A two-dimensional crystal of HfZr$_{2}$NbS$_{8}$ (C2/m) (1 layer) was studied in r2SCAN+D3(BJ), where its electronic density of states near the Fermi level (within about 0.2 eV) equals 0.325 states/eV per atom. BaMnP (P4/nmm) was studied in PBEsol+SOC, where its electronic density of states near the Fermi level (within about 0.2 eV) equals 0.654 states/eV per atom, its largest local magnetic moment (spin contribution) equals 1.593 μB and its maximum on-site orbital magnetic moment (absolute value) equals 0.025 μB. Within DFT (LDA), a two-dimensional crystal of BiTeSe$_{4}$ (P$\bar{1}$) (1 layer) is found to have an electronic density of states near the Fermi level (within about 0.2 eV) of 0.466 states/eV per atom. Within DFT (r2SCAN), the (100) surface of V3Ru4Ni (I4/mmm) (8.4 Å film) is found to have an electronic density of states near the Fermi level (within about 0.2 eV) of 1.058 states/eV per atom. Within DFT-PBEsol, a HfTa$_{5}$W$_{6}$(001) slab (Immm) (13.7 Å film) is found to have an electronic density of states near the Fermi level (within about 0.2 eV) of 0.925 states/eV per atom. an YTi$_{2}$Ir$_{2}$(100) slab (I4/mmm) (4.2 Å film) was studied in r2SCAN+SOC, where its electronic density of states near the Fermi level (within about 0.2 eV) equals 1.026 states/eV per atom. Within DFT (r2SCAN), a film with its surfaces parallel to the (0001) planes of VCo$_{3}$ (about 14 Å thick, with Ru for the outermost Co) is found to have an electronic density of states near the Fermi level (within about 0.2 eV) of 1.125 states/eV per atom. a Sr$_{5}$Ga$_{2}$(001) slab (C2/c) (12.1 Å film) was studied in SCAN+rVV10, where its electronic density of states near the Fermi level (within about 0.2 eV) equals 1.124 states/eV per atom. a W$_{2}$B$_{3}$(010) slab (Imm2) (12.3 Å film) was studied in DFT (r2SCAN), where its electronic density of states near the Fermi level (within about 0.2 eV) equals 0.360 states/eV per atom. an YScSb(100) slab (P4/nmm) (4.3 Å film) was studied in DFT-PBEsol, where its electronic density of states near the Fermi level (within about 0.2 eV) equals 1.736 states/eV per atom. Within DFT (r2SCAN), a Sc$_{3}$Mo$_{4}$(100) slab (I4/mmm) (6.3 Å film) is found to have an electronic density of states near the Fermi level (within about 0.2 eV) of 1.554 states/eV per atom. a Mg$_{2}$Pd$_{3}$Sn$_{3}$(11$\bar{2}$0) slab (P6$_{3}$/mcm) (7.9 Å film) was studied in BEEF-vdW (remark: doubtful), where its electronic density of states near the Fermi level (within about 0.2 eV) equals 0.543 states/eV per atom. Within vdW-DF-C09, a BaMgCu(100) slab (P4/nmm) (10.8 Å film) is found to have an electronic density of states near the Fermi level (within about 0.2 eV) of 0.753 states/eV per atom. Within MS-B86bl, Mn$_{2}$AgAl$_{3}$ (P4/mmm) is found to have an electronic density of states near the Fermi level (within about 0.2 eV) of 0.355 states/eV per atom, a spin polarization around the Fermi energy of -26.96 % and a largest local magnetic moment (spin contribution) of 2.579 μB. Within hybrid DFT (HSE06), Ta$_{2}$Mo$_{3}$ (R$\bar{3}$m) is found to have an electronic density of states near the Fermi level (within about 0.2 eV) of 0.371 states/eV per atom. Within hybrid DFT (HSE06), a FeIr$_{2}$Pd(11$\bar{2}$0) slab (R3m) (8.1 Å film) is found to have an electronic density of states near the Fermi level (within about 0.2 eV) of 0.523 states/eV per atom, a spin polarization around the Fermi energy of 17.98 % and a largest local magnetic moment (spin contribution) of 3.386 μB. A film with its surfaces parallel to the (10$\bar{1}$0) planes of AuGa (about 10 Å thick, with In for the outermost Ga) was studied in hybrid DFT (HSE06), where its electronic density of states near the Fermi level (within about 0.2 eV) equals 0.330 states/eV per atom. Within DFT (r2SCAN), an ordered Zr$_{0.5}$Ti$_{0.5}$N(001) slab (I4$_{1}$/amd) (10.9 Å film) is found to have an electronic density of states near the Fermi level (within about 0.2 eV) of 0.410 states/eV per atom. Within DFT (r2SCAN), a Ni$_{4}$CuAl$_{3}$(110) slab (P4/mmm) (10.2 Å film) is found to have an electronic density of states near the Fermi level (within about 0.2 eV) of 0.524 states/eV per atom. Within hybrid DFT (HSE06), an Ir$_{3}$Rh(100) slab (I4/mmm) (9.5 Å film) is found to have an electronic density of states near the Fermi level (within about 0.2 eV) of 0.798 states/eV per atom. A film with its surfaces parallel to the (100) planes of Ag$_{4}$In$_{5}$ (about 10 Å thick) was studied in hybrid DFT (HSE06) (remark: doubtful), where its electronic density of states near the Fermi level (within about 0.2 eV) equals 0.250 states/eV per atom. Within BLYP, a Pt$_{2}$Zn$_{4}$AlSi(11$\bar{2}$0) slab (P$\bar{6}$m2) (8.4 Å film) is found to have an electronic density of states near the Fermi level (within about 0.2 eV) of 0.226 states/eV per atom. a RuPdGa$_{2}$(110) slab (P4/mmm) (6.5 Å film) was studied in HSEsol, where its electronic density of states near the Fermi level (within about 0.2 eV) equals 0.347 states/eV per atom. a V$_{2}$IrTe$_{6}$(010) slab (C2/m) (5.9 Å film) was studied in DFT-PBEsol, where its electronic density of states near the Fermi level (within about 0.2 eV) equals 0.639 states/eV per atom and its largest local magnetic moment (spin contribution) equals 0.000 μB. an Y$_{2}$Ir$_{3}$Ga(10$\bar{1}$0) slab (P6$_{3}$/mmc) (4.7 Å film) was studied in hybrid DFT (HSE06), where its electronic density of states near the Fermi level (within about 0.2 eV) equals 0.608 states/eV per atom. Within r2SCAN-L, Sc$_{3}$RuPd$_{2}$ (P4/mmm) is found to have an electronic density of states near the Fermi level (within about 0.2 eV) of 0.544 states/eV per atom. Cu$_{3}$In (I4/mmm) was studied in r2SCAN+SOC, where its electronic density of states near the Fermi level (within about 0.2 eV) equals 0.262 states/eV per atom. Within r2SCAN+SOC, a Mg$_{2}$Au$_{3}$Bi(101) slab (P4/mmm) (15.8 Å film) is found to have an electronic density of states near the Fermi level (within about 0.2 eV) of 0.363 states/eV per atom. an InSn$_{2}$Sb(110) slab (I$\bar{4}$2d) (9.3 Å film) was studied in hybrid DFT (HSE06), where its electronic density of states near the Fermi level (within about 0.2 eV) equals 0.105 states/eV per atom. Within optB86b-vdW, NbRhPt$_{3}$ (Cmcm) is found to have an electronic density of states near the Fermi level (within about 0.2 eV) of 0.816 states/eV per atom. A (100) film of AgIn (about 13 Å thick (on the ordered crystal's own axes)) was studied in HSE12s, where its electronic density of states near the Fermi level (within about 0.2 eV) equals 0.292 states/eV per atom. Within r2SCAN+SOC, a Cs$_{2}$TcBr$_{6}$(110) slab (Fm$\bar{3}$m) (3.7 Å film) (remark: doubtful: the average over energy may be far from the value at the Fermi level itself, and can even change the other way) is found to have an electronic density of states near the Fermi level (within about 0.2 eV) of 1.507 states/eV per atom.